Calculated properties

| crystal | system | method | remark | intensity-weighted mean harmonic frequency [cm^-1] |
|---|---|---|---|---|
| α-cristobalite SiO2(101) with 4.9 single silanols per nm² | band of the O-C stretch of CH3 bonded to O (2 modes per cell) at the reacting site after the step O-H* + SiPh(OMe)3 → O-SiPh(OMe)2* + MeOH, 1.6 nm² cell | GGA-PBEsol | such values missed their lab check in r2SCAN+rVV10; another conformer than in r2SCAN+rVV10; the product may have lower forms | 1081 |